With DFT (PBEsol), we obtain for C2InSiZr4 [P-6m2] (remark: without LO-TO splitting) a highest zone-center phonon of 573 cm⁻¹.
With r2SCAN+D3(BJ)-ATM, we obtain for Fr2I2K2O [I4/mmm] (remark: without LO-TO splitting) a highest zone-center phonon of 256 cm⁻¹.